Simulation summary

With r2SCAN+U+rVV10, we obtain for Tl<sub>3</sub>Cr<sub>2</sub>Cl<sub>7</sub> (I4/mmm) a mean Bader basin volume (Tl) of 30.8 Å³, a mean Bader basin volume (Cr) of 10.7 Å³ and a mean Bader basin volume (Cl) of 27.4 Å³.